Simulation summary

Within r²SCAN+U+rVV10, MnCsBr2Cl [No. 123] is found to have a hole mass (in the ab plane) of 0.91 m_e and a hole mass (along c) of 15 m_e. Within r2SCAN meta-GGA, OsBi3O7 [No. 4] is found to have a hole mass (along b) of 0.37 m_e, a hole mass (along a) of 0.60 m_e and a hole mass (normal to the ab plane) of 42 m_e. PaMnP2N6 [No. 15] was studied in r2SCAN meta-GGA, where its hole mass (at 8° from a) equals 4.4 m_e, its hole mass (along b) equals 4.6 m_e and its hole mass (at 8° from the normal to the ab plane) equals 18 m_e. Within r²SCAN+rVV10, BiAg2KCl6 [No. 146] is found to have a hole mass (in the ab plane) of 1.9 m_e and a hole mass (along c) of 1.4 m_e. CuNaO [No. 139] was studied in r2SCAN meta-GGA, where its hole mass (in the ab plane) equals 7.0 m_e and its hole mass (along c) equals 5.7 m_e. Within r²SCAN+U, MoZrGaO6 [No. 102] is found to have a hole mass (in the ab plane) of 6.7 m_e and a hole mass (along c) of 6.7 m_e. Within r²SCAN+rVV10, ordered ZrBr1.5Cl0.5 [No. 31] is found to have a hole mass (along b) of 0.98 m_e, a hole mass (along a) of 1.1 m_e and a hole mass (along c) of 1.3 m_e. C16H17ClO [No. 2] was studied in r²SCAN+rVV10, where its hole mass (at 3° from a) equals 2.5 m_e, its hole mass (at 10° from [01−1]) equals 14 m_e and its hole mass (at 11° from [011]) equals 41 m_e.